Simulation summary

At the r2SCAN meta-GGA level, amorphous SiO2/largely crystalline HfO2 with an oxide layer of 75% Lu and 25% Al (remark: a learned potential made the glass) shows a threshold shift of -0.116 V, an added thickness of 2.326 Å and an energy per cation from its crystalline oxide of 0.217 eV. According to r²SCAN+rVV10, R3m NiS(11-20) on P-3m1 CaCd2As2(0001) has a shortest distance across of 2.49 Å and an interface dipole of 1.48 eV.